compound  system  functional  remark  E − E(FM start) [meV per Ni atom]
nickel(II) orthosilicate spinel  spin-unpolarized  PBEsol  -  684.5
face-centered cubic nickel  spin-unpolarized  LDA  doubtful: it includes the strain energy of another functional's geometry  40.53